transition-state theory on ωB97M-V//r2SCAN+rVV10 predicts that the reaction C2H3O2* + H* → AcOH at a full inhibitor layer of acetic acid (bound by AcOH + OH* → C2H3O2* + H2O; 5.4 per nm²) on amorphous Al₂O₃ with 7.2 OH/nm² (cell footprint 1.11 nm²) (remark: r2SCAN+rVV10 missed its lab check on layers' densities and losses; an unconfirmed saddle; one patch of a glass that a learned potential made; other bonds change too; the loss may only thin the layer; the slab has a lower form; with estimated vibrations) has a log10 of the net rate per site in s⁻¹, ignoring competing reactions (150 °C) of -8.3, a log10 of the net rate per site in s⁻¹, ignoring competing reactions (250 °C) of -4.1, a log10 of the net rate per site in s⁻¹, ignoring competing reactions (350 °C) of -1.3 and a log10 of the net rate per site in s⁻¹, ignoring competing reactions (450 °C) of 0.7.
harmonic transition-state theory on rev-vdW-DF2 gives the reaction HN(CH3)2* → N(CH3)2* + H* on Si-terminated tetragonal MoSi2(112) precovered with 2.4 N(CH3)2 per nm² (1.24 nm² of surface per periodic cell) (remark: this method missed its lab check on clean surfaces' barriers) a log10 of the forward rate constant in s⁻¹ (200 °C) of 3.5, a log10 of the forward rate constant in s⁻¹ (300 °C) of 5.2, a log10 of the forward rate constant in s⁻¹ (400 °C) of 6.4 and a log10 of the backward rate constant in s⁻¹ (300 °C, per site at unit coverages) of 2.4.
one-shot HSE06 on r2SCAN+rVV10 orbitals and geometries gives a free-standing (101) film of 8 cation layers cut from polar orthorhombic (Pca21) ZrO2 (polar axis c, with 1 × (O replaced by 2 Cl) on each face per 37 Å² cell, faces named by its polarization as cut) (remark: not checked against measurements) an energy of the crystal that it was cut from relative to the bulk monoclinic (P21/c) phase of 62.4 meV per cation.
RPBE//rev-vdW-DF2 gives an adlayer of NH₂ on the Al termination of RuAl(100) (1.07 nm² of surface per periodic cell) (remark: not checked against measurements) a mean formation energy per adsorbate (0.9 per nm², against NH3(g) and H2(g)) of -0.75 eV, a mean formation energy per adsorbate (3.7 per nm², against NH3(g) and H2(g)) of -0.68 eV, a mean formation energy per adsorbate (5.6 per nm², against NH3(g) and H2(g)) of -0.61 eV, a mean formation energy per adsorbate (7.4 per nm², against NH3(g) and H2(g)) of -0.54 eV, a mean formation energy per adsorbate (12.1 per nm², against NH3(g) and H2(g)) of -0.06 eV and a mean formation energy per adsorbate (14.9 per nm², against NH3(g) and H2(g)) of 0.42 eV.
detailed balance with unit sticking on r2SCAN+rVV10//rev-vdW-DF2 gives NH₃(ads) on Ir(111) (remark: the same calculation in rev-vdW-DF2 missed its lab check on binding energies) a log10 of the desorption rate constant in s⁻¹ (200 °C) of 1.0, a log10 of the desorption rate constant in s⁻¹ (300 °C) of 3.4 and a log10 of the desorption rate constant in s⁻¹ (400 °C) of 5.2.
LAK predicts that V₂H (space group I4₁/amd, no. 141) (relaxed using the r2SCAN functional) has a ballistic conductance per area (across the (001) plane) of 0.803 ×10¹⁵ S/m², a ballistic conductance per area (across the (100) plane) of 1.04 ×10¹⁵ S/m², a ballistic conductance per area (across the (110) plane) of 1.00 ×10¹⁵ S/m², a ballistic conductance per area (across the (101) plane) of 0.938 ×10¹⁵ S/m² and a ballistic conductance per area (across the (111) plane) of 0.968 ×10¹⁵ S/m².
DFT (r2SCAN) predicts that O (interstitial) at a grain boundary in NiAl (CsCl prototype, asymmetric Σ75, (3 4̄ 0)/(2 1̄1 10), 52.2°) (ML-potential energy ranking 2 of 141 (1 = lowest energy), solute loading 0.81 atoms per nm²) (remark: not checked against measurements; may depend on the cell's size) has a segregation energy from its most stable site in bulk NiAl (negative if bound) of -1.94 eV.
RPBE predicts that off-center F on the Ti site in TiSi₂ (space group Fddd, no. 70) (axes labelled so that c > b > a) (remark: not checked against measurements) has a formation energy relative to that of F's most stable site (extreme Ti-rich limit, where a native defect costs no energy) of 3.35 eV, a formation energy relative to that of F's most stable site (extreme Si-rich limit, where a native defect costs no energy) of 0.00 eV and a formation energy relative to that of F's most stable site (chemical potentials midway between their two extremes) of 0.83 eV.
r2SCAN-D4//ωB97X-D3(BJ) gives the gas-phase dissociative ionization e⁻ + PtOCl → PtO + Cl⁺ + 2 e⁻ (remark: not checked against measurements; a ground state's spin is unsure) a thermochemical threshold energy at 0 K of 16.55 eV.
ωB97X-D3(BJ) predicts that gaseous SrBr⁻ (singlet, anion of: strontium monobromide) has a zero-point energy of 0.012 eV and a harmonic wavenumber of 197 cm-1.
harmonic transition-state theory on rev-vdW-DF2 predicts that RuHCl(CO)₃(ads) → RuCl(CO)₃(ads) + H(ads) on the Ru(0001) surface (remark: this method missed its lab check on barriers; a ligand is bound by another atom than usual) has a log10 of the forward rate constant in s⁻¹ (200 °C) of 11.2, a log10 of the forward rate constant in s⁻¹ (300 °C) of 11.7 and a log10 of the forward rate constant in s⁻¹ (400 °C) of 12.1.
rev-vdW-DF2 predicts that CH₃CH₂CH₃_ads → CH₃CH₂CH₂_ads + H_ads on silicon-terminated NiSi₂(111) (remark: not checked against measurements) has a reaction energy (each species adsorbed separately) of -0.38 eV.
ωB97M-V//ωB97X-D3(BJ) gives gaseous CHF=CF (name: 1,2-difluorovinyl radical) a C 2p share of the orbital emptied by vertical ionization of 70 %, a F 2p share of the orbital emptied by vertical ionization of 24 %, a share of the orbital emptied by vertical ionization that lies outside the free atoms' occupied shells of 6 % and a root-mean-square radius of the orbital emptied by vertical ionization of 1.3 Å.
transition-state theory on rev-vdW-DF2//r2SCAN+rVV10 gives the reaction Ru(EtCp)2 → C14H17Ru* + H* (by C-H scission; Ru(EtCp)2 = bis(ethylcyclopentadienyl)ruthenium) at a full inhibitor layer of trimethoxy(propyl)silane (bound by Si(nPr)(OMe)3 → SiC5H13O2* + CH2O* + ½ H2; 2.0 per nm²), less one molecule per cell, on clean molybdenum (110) surface (surface cell area 1.54 nm², p = 10 Pa) (remark: not checked against measurements; with estimated vibrations) a log10 of the net rate per site in s⁻¹, ignoring competing reactions (150 °C) of 4.2, a log10 of the net rate per site in s⁻¹, ignoring competing reactions (250 °C) of 4.1 and a log10 of the net rate per site in s⁻¹, ignoring competing reactions (350 °C) of 4.1.
DD-RSH-CAM predicts that substitutional iridium on the yttrium site (Ir_{Y}) in cubic Y₂O₃ (Wyckoff 8a site, 6-fold coordinated by O, mean neighbour distance 2.28 Å) has a distance from the Ir atom to its nearest neighbour, O (charge 0) of 2.14 Å, a displacement of the Ir atom from the lattice site (charge 0) of 0.00 Å, a distance from the Ir atom to its nearest neighbour, O (charge -1) of 2.18 Å, a displacement of the Ir atom from the lattice site (charge -1) of 0.00 Å, a distance from the Ir atom to its nearest neighbour, O (charge -2) of 2.19 Å and a displacement of the Ir atom from the lattice site (charge -2) of 0.06 Å.
B2GP-PLYP-D3(BJ)//ωB97X-D3(BJ) predicts that the gas-phase ion-pair formation e⁻ + AlCl3(thf) → AlCl2(thf)⁺ + Cl⁻ + e⁻ (thf: tetrahydrofuran) (remark: not checked against measurements) has a thermochemical threshold energy at 0 K of 7.41 eV.
r2SCAN on HSE06 geometries predicts that substitutional nitrogen on the oxygen site neighboring substitutional nitrogen on the oxygen site (N_{O}–N_{O}) in monoclinic Ga₂O₃ (+1 charge state, total spin 1/2, 3-fold coordinated O site (mean O–Ga distance 1.87 Å) and 3-fold coordinated O site (mean O–Ga distance 1.87 Å), approximate point group C_2h) (remark: this charge is never the stable one) has a net spin on all the Ga atoms of 0.09 electrons, a net spin on all the N atoms of 0.74 electrons and a net spin on all the O atoms of 0.17 electrons.
rev-vdW-DF2 with HSE06 band edges predicts that a hydrogen interstitial (Hᵢ) in hexagonal CdSe (μi = μi(pure element) for every species) (remark: not checked against measurements) has a formation energy with Fermi level in mid gap of 0.70 eV and a most stable charge with Fermi level in mid gap of 1 e.
r2SCAN+rVV10 predicts that the reaction Si-O + H2 → Si-H + H-O of one molecule with one Si-O bond in Si₂N₂O glass (reactant complex at a single typical site: bond length 1.6 Å, Si under attack with 3 O and 1 N neighbors, departing O with 2 Si neighbors and a bond angle of 145°) (remark: a learned potential made the glass) has a distance from the attacked Si to the leaving O of 1.60 Å, a distance from the attacked Si to the molecule's attacking H of 3.22 Å, a distance from the molecule's attacking H to the transferred H of 0.75 Å and a distance from the leaving O to the transferred H of 3.16 Å.
r2SCAN-D4/SMD//B3LYP-D4 predicts that Si–Si bond scission by OH⁻ in water for the silicon model cluster SiH₂(OH)–SiF₃ (3 extra explicit H2O, [etchant] = 1 M, associative pathway) (remark: this method missed its lab check) has a Gibbs energy of the reactant complex relative to the separated reactants (25 °C) of -27.3 kJ/mol, a Gibbs energy of the first transition state relative to the separated reactants (Si-O forms and 2 H transfers, 25 °C) of 18.8 kJ/mol, a Gibbs energy of the first intermediate relative to the separated reactants (adduct, 25 °C) of -22.1 kJ/mol, a Gibbs energy of the second transition state relative to the separated reactants (Si-Si breaks, 25 °C) of -11.0 kJ/mol, a Gibbs energy of the second intermediate relative to the separated reactants (with the bond broken and a new group on the center, 25 °C) of -52.7 kJ/mol and a Gibbs energy of the third transition state relative to the separated reactants (2 Si-O bonds form and H transfer, 25 °C) of -13.6 kJ/mol.
ωB97M-V//PBE0-D3(BJ) gives the gas-phase reaction As(OEt)3 + NH3 → As(NH2)(OEt)2 + EtOH (remark: not checked against measurements) a reaction enthalpy at 298 K of 28.2 kJ/mol, a Gibbs energy of reaction at 298 K and 1 bar of 22 kJ/mol, a Gibbs energy of reaction at 500 K and 1 bar of 15 kJ/mol and a Gibbs energy of reaction at 700 K and 1 bar of 7 kJ/mol.
DFT (PBEsol) gives the Σ31 (651)[-111] symmetric tilt grain boundary in fcc Al (remark: not checked against measurements) a work of separation of 1.87 J/m².
DFT (PBEsol) predicts that a single Cu adatom on a pseudomorphic two-layer Co film on Cu(100) (remark: not checked against measurements; the added element's arrangement is assumed) has a hopping diffusion barrier in the easiest direction of 0.504 eV and a barrier for exchange with a surface atom of 1.022 eV.
r2SCAN+rVV10 gives the removal of one surface atom as Pt(g) on O/Pt(111) with 5.0 O atoms nm⁻² adsorbed on the originally clean surface (simulation cell with a 0.80 nm² cross-section parallel to the surface) (remark: not checked against measurements; an upper bound) a removal energy (at the easiest site found, with any ligands taken from the surface) of 6.77 eV.
HSE06 on r2SCAN geometries predicts that an O atom (bonded to 3 In and 1 Zn; 3.13 Å from the defect) at an O vacancy holding one H (charge -1; as H on metal; the missing O was bonded to 1 In, 1 Ga and 1 Zn; nearest metals In at 1.6 Å, Ga at 1.7 Å, Zn at 2.5 Å, Zn at 2.7 Å and Ga at 3.7 Å) in InGaZnO₄ in the amorphous phase (remark: such values missed their lab check; a learned potential made the glass; metals trap two of the electrons, and in HSE06 such forms are almost never as stable as charge +1; the sign means little, as η is near 1) has a quadrupole coupling C_Q of ¹⁷O of -2.68 MHz.
RPBE on r2SCAN geometries predicts that a primary knock-on nitrogen atom in Si₃N₄ (β-Si₃N₄ structure, PKA off the threefold axes with 3 Si neighbors, 182-atom supercell, 0 K, recoil direction [0.21 -0.78 0.57 1], 27° from the direction to a bonded neighbor, impact parameter 0.8 Å with the Si atom 1.5 Å ahead, single trajectory, PKA energy 24.8 eV) (remark: not checked against measurements) has a potential energy over the perfect crystal's (at the trajectory's highest frame) of 17.91 eV.
transition-state theory on ωB97M-V//r2SCAN+rVV10 with a CCSD(T) cluster correction predicts that the reaction SiHCl(g) + H* → SiH2Cl* (insertion in a surface bond) at a surface Si atom at a step's edge on H-covered Si(001)-2×1 with unrebonded SB steps (4.73 nm² cell) (remark: not checked against measurements) has a log10 of the rate constant of crossing the barrier in s⁻¹ (from the adsorbed state, 800 °C) of 11.5 and a log10 of the rate constant of crossing the barrier in s⁻¹ (from the adsorbed state, 1000 °C) of 11.7.
PBE0-D3(BJ) gives the gas-phase reaction AlMe3(PMe3) → AlMe3 + PMe3 (remark: this method missed its lab check) a bond dissociation enthalpy at 298 K of 97.4 kJ/mol and a reaction entropy at 298 K and 1 bar of 158 J/(mol K).
r2SCAN+rVV10 predicts that substitutional vanadium (V on W) in free-standing 1L 2H-WSe₂ (remark: a lower bound, as the guest's own compounds aren't counted; not checked against measurements) has a formation energy when neutral (W-rich, with V from bcc V) of -0.30 eV and a formation energy when neutral (Se-rich, with V from bcc V) of -1.92 eV.
CCSD(T)//ωB97X-D3(BJ) gives the gas-phase ion-pair formation e⁻ + AlCpMe2 → AlMe2⁺ + Cp⁻ + e⁻ (remark: not checked against measurements) a thermochemical threshold energy at 0 K of 7.78 eV.
PBE0-D3(BJ) gives the gas-phase reaction Pt(iPr-amd)2 + H2O → Pt(OH)(iPr-amd) + HiPr-amd (iPr-amd: N,N'-diisopropylacetamidinato) (remark: not checked against measurements; the saddle lies below the separated products; the barrier from the reactants' complex may be much higher) an activation enthalpy at 298 K (one step, from separated reactants) of 68.6 kJ/mol and an activation entropy at 298 K and 1 bar (one step, from separated reactants) of -157 J/(mol K).
PBE0-D3(BJ)/SMD//B3LYP-D4 with no outer waters gives the aqueous equilibrium [Cu(H2O)6]²⁺ + CH3S⁻ ⇌ [Cu(CH3S)(H2O)4]⁺ + 2 H2O (ligand, in any protonation state: methanethiolate) (remark: the same calculation in ωB97M-V/SMD missed its lab check; the method's mean absolute error on like measurements is 8.8 log units) a log10 of the binding constant at 25 °C of 23.0.